DFT results

According to GGA-PBEsol, randomly placed Mo atoms on Si sites in Mo5Si3 (I4/mcm) (6.2 per 100 lattice sites, or 17% of the Si sites) has a typical distance from Si to the nearest Si of 3.30 Å, a typical distance from Si to the nearest Mo of 2.52 Å and a typical distance from Mo to the nearest Mo of 2.64 Å.